When a sheet of TiBr3 (uniaxial strain of +0.75% parallel to the shortest primitive vector) is calculated with PBEsol, the cell parameter a is 6.268 Å, the unit-cell parameter b is 10.91 Å, the ⟨dNN⟩ is 2.527 Å, the vertical distance between the top and bottom atoms is 3.074 Å, the minimum first-shell distance around Br is 2.509 Å and the largest Br–ligand distance in the first coordination shell is 2.583 Å. We ran r²SCAN on NiPt2PdSi4 (#6) (at p = 2 GPa) and found that its cell parameter a is 5.439 Å, its unit-cell parameter b is 3.501 Å, its unit cell dimension c is 5.924 Å, its calculated density is 9.828 g cm⁻³, its ⟨dNN⟩ is 2.368 Å and its minimum first-shell distance around Pt is 2.399 Å. We ran r²SCAN on NiTiLa2O6 (#225) and found that its cell parameter a is 7.806 Å, its calculated density is 6.709 g cm⁻³ and its ⟨dNN⟩ is 2.096 Å. When brookite TiO2 (#61) (biaxially strained by +1.5% in the (100) plane) is calculated with PBE, the cell parameter a is 5.096 Å, the unit-cell parameter b is 9.398 Å, the unit cell dimension c is 5.587 Å, the calculated density is 3.965 g cm⁻³, the ⟨dNN⟩ is 1.882 Å and the minimum first-shell distance around Ti is 1.862 Å. In experiments on TiO2 (oP24, Pbca), a = 9.19 Å (on the paper's own axes). In experiments on unstrained TiO2 (brookite, Pbca), the density is 4.17 g/cm³ (given as relative density). When Fe3Mn (#12) is calculated with PBE, the cell parameter a is 4.377 Å, the unit-cell parameter b is 2.451 Å, the unit cell dimension c is 8.206 Å, the calculated density is 8.470 g cm⁻³, the ⟨dNN⟩ is 2.430 Å and the conventional-cell β is 97.79 °. We ran r²SCAN on ordered HgS0.5Se0.5 (#166) and found that its cell parameter a is 3.986 Å, its unit cell dimension c is 19.58 Å, its calculated density is 9.470 g cm⁻³ and its ⟨dNN⟩ is 2.804 Å. When TiBi2ScO6 (#146) is calculated with PBE, the cell parameter a is 5.807 Å, the unit cell dimension c is 13.64 Å, the calculated density is 7.590 g cm⁻³, the ⟨dNN⟩ is 2.089 Å, the minimum first-shell distance around Bi is 2.318 Å and the largest Bi–ligand distance in the first coordination shell is 2.680 Å. When Nb4TaZrN6 (#156) (biaxially strained by -1.5% in the (0001) plane) is calculated with PBEsol, the cell parameter a is 2.936 Å, the unit cell dimension c is 16.68 Å, the calculated density is 9.704 g cm⁻³, the ⟨dNN⟩ is 2.178 Å, the minimum first-shell distance around Nb is 2.151 Å and the largest Nb–ligand distance in the first coordination shell is 2.203 Å.